Within r2SCAN+rVV10, KCuSi₁₀O₂₁ [P2/c] is found to have a shear modulus of 32 GPa and a Young's modulus of 76 GPa. Within DFT-r2SCAN, Pd₄B [P6₃/mmc] is found to have an energy of formation of -0.09 eV/atom. Within DFT-r2SCAN, NiRu₂Al₃ [Pmma] is found to have a net moment of 0.00 μB/atom. Within r2SCAN+rVV10, In4Se5S [I-4m2] is found to have a density of 5.48 g/cm³, an energy above competing phases of 11 meV/atom and a cohesive energy of 3.40 eV/atom. Within rev-vdW-DF2, AuC₁₂F₂₃ [P1] is found to have a volume of 13.9 Å³/atom. Within vdW-DF3-opt2, TlSbO₃ [R-3] is found to have a net moment of 0.00 μB/atom. The (110) surface of MnSn3O8 [Pmmm] was studied in r2SCAN+rVV10, where its surface energy equals 1.81 J/m2. Within r2SCAN+rVV10, NiNb₆S₁₄ [R3] is found to have a volume of 19.2 Å³/atom.